Calculated properties

At the HSE06 level, Y2PdAg(110) [P4/mmm] (14.9-Å-thick slab) (remark: doubtful) shows a density of states within about 0.2 eV of the Fermi level of 0.558 states/eV per atom.
At the r²SCAN level, Sc2CrC2(001) [C2/m] (16.5-Å-thick slab) shows a surface energy of 2.14 J/m².